Calculated properties

With PET-OMAD-S (machine-learned potential), we obtain for CaPb2Te3 in P-3m1 a bulk elastic modulus of 36 GPa.
Calculations on BaSrFeSbO6 in F-43m with SevenNet-0 (machine-learned potential) yield a bulk elastic modulus of 142 GPa.